According to PBEsol on HSE06 bands with spin–orbit coupling, ScInN2 (I41/amd) (+0.75% biaxial strain in the (001) plane) has a direction-averaged μ$_{e}$ at 300 K of 748.0 cm²/Vs, a μ$_{n}$ (∥ strain plane, avg., 300 K) of 577.2 cm²/Vs and an electron mobility μ$_{e}$ normal to the strain plane at 300 K of 1090 cm²/Vs.